First-principles data

monoclinic V<sub>2</sub>Au in C2/m by r2SCAN + spin-orbit coupling -> MCA constant 1.39 MJ/m³, E<sub>MAE</sub> 0.39 meV per magnetic atom
hexagonal Ti<sub>6</sub>AuBi<sub>2</sub> in P-62m by r2SCAN + spin-orbit coupling -> MCA constant 0.090 MJ/m³, E<sub>MAE</sub> 0.049 meV per magnetic atom
orthorhombic VFeB<sub>3</sub> in Cmcm by r2SCAN + spin-orbit coupling -> MCA constant 0.34 MJ/m³, E<sub>MAE</sub> 0.084 meV per magnetic atom
hexagonal MnAl<sub>2</sub>Si in P6<sub>3</sub>/mmc by r2SCAN + spin-orbit coupling -> MCA constant 0.014 MJ/m³, E<sub>MAE</sub> 0.0048 meV per magnetic atom